DFT results

DFT (PBEsol) gives ZrTiFe7 in Cm an average distance from the Ti site to its 16 nearest neighbors of 2.839 angstrom.